Computed values

crystal  symmetry  case  theory  remark  result
Mn3AuN  P-4m2  -  PBEsol  doubtful: two programs disagree under PBEsol  extinction coefficient at 589 nm 3.238
TaCo3Al2  P4/mmm  -  r2SCAN  doubtful: two programs disagree under PBEsol  extinction coefficient at 589 nm 2.859
monoclinic SnCdSSe  P2/m  -  mBJ  doubtful  extinction coefficient at 589 nm 1.480
orthorhombic HNiTe₂  Pmn2₁  -  BEEF-vdW  doubtful  extinction coefficient at 589 nm 2.517
trigonal Mo₂TiSe₃Te₃  P3m1  -  r²SCAN+rVV10  doubtful  extinction coefficient at 589 nm 1.694
orthorhombic In₅GaP₃Sb₃  Pmm2  -  r2SCAN  doubtful  extinction coefficient at 589 nm 0.846
monoclinic P₄Se₂S₃  C2/c  on the lattice of As4Se2S3  r²SCAN-L  doubtful  extinction coefficient at 589 nm 0.729
orthorhombic BeHg₃Se₂Te₂  Pmm2  -  PBEsol  doubtful: two programs disagree under PBEsol  extinction coefficient at 589 nm 1.178
tetragonal ordered Cd₀.₈Zn₀.₂S  I4̄m2  -  r2SCAN  doubtful  extinction coefficient at 589 nm 0.273
Mo3Ga2  P4/mbm  -  r2SCAN  doubtful: two programs disagree under PBEsol  extinction coefficient at 589 nm 2.406; extinction coefficient at 193 nm 1.797
tetragonal In₇N₂P₅  I4̄m2  -  r2SCAN  doubtful  extinction coefficient at 589 nm 0.665
monoclinic As₄Se₂S₃  C2/c  -  r²SCAN-L  doubtful  extinction coefficient at 589 nm 0.972
hexagonal Ta₆GaSi  P6̄m2  -  r2SCAN  doubtful: two programs disagree under PBEsol  extinction coefficient at 589 nm 3.526
Al4N2AsSb  P-4m2  -  r2SCAN  -  extinction coefficient at 589 nm 0.908; n(193 nm) 2.101; extinction coefficient at 193 nm 2.181
tetragonal Nb₂VSi₂  P4/mbm  -  PBEsol  doubtful: two programs disagree under PBEsol  extinction coefficient at 589 nm 3.087
hexagonal Mn₄GaC₂As  P6̄m2  at 4.5 GPa  PBEsol  doubtful: two programs disagree under PBEsol  extinction coefficient at 589 nm 2.882
monoclinic SnAsS₃  C2/m  -  B3PW91  doubtful  extinction coefficient at 589 nm 0.000; n(193 nm) 1.752
hexagonal HfTiP  P6̄2m  +1% uniaxial strain along [11-20]  r2SCAN  doubtful: two programs disagree under PBEsol  extinction coefficient at 589 nm 3.921
tetragonal Cd₃HgS₃Se  P4/mmm  -  r2SCAN  doubtful: two programs disagree under PBEsol  extinction coefficient at 589 nm 0.285
W3Pb  Pm-3n  +1.5% biaxial strain in the (111) plane  PBEsol  doubtful: two programs disagree under PBEsol  extinction coefficient at 589 nm 3.352
In4Al2Sb3As3  P-4m2  +1.2% biaxial strain in the (001) plane  TASK  doubtful  extinction coefficient at 589 nm 0.408
Xe  Fm-3m  -  DD-r²SCANH  -  extinction coefficient at 589 nm 0.000
monoclinic Sc₃SbSe₂Te₄  Pm  -  Hartree-Fock  doubtful  extinction coefficient at 589 nm 0.000
hexagonal VGe₂ (vanadium digermanide)  P6₂22  -  PBEsol  doubtful: two programs disagree under PBEsol  extinction coefficient at 589 nm 2.653
cubic Lu₃ScSb₄  Pm3̄m  -3% uniaxial strain along [111]  rMS-RPBEl  doubtful  extinction coefficient at 589 nm 2.093
monoclinic Ag₄C₄N₄Te₃S  Pm  +1.5% biaxial strain in the (001) plane  HSE06  doubtful  extinction coefficient at 589 nm 0.000
Hf2Pt3Si4  P-3m1  -  r2SCAN  doubtful: two programs disagree under PBEsol  extinction coefficient at 589 nm 2.111; n(193 nm) 2.115
orthorhombic TaW₂B₄  Immm  -  r2SCAN  doubtful: two programs disagree under PBEsol  extinction coefficient at 589 nm 4.594; extinction coefficient at 193 nm 2.280
orthorhombic In₅GaAs₃Sb₃  Pmm2  -  PBEsol  doubtful  extinction coefficient at 589 nm 1.617
orthorhombic CoFeBi₂O₈  Cmmm  -  r2SCAN  doubtful: two programs disagree under PBEsol  extinction coefficient at 589 nm 1.390
WMo4Si3  I4/mcm  -  r2SCAN  doubtful: two programs disagree under PBEsol  extinction coefficient at 589 nm 2.872
orthorhombic ordered ZnSe₀.₁₂₅Te₀.₈₇₅  Pmm2  +2.4% shear strain between [100] and [001]  BEEF-vdW  doubtful  extinction coefficient at 589 nm 0.262; extinction coefficient at 193 nm 2.478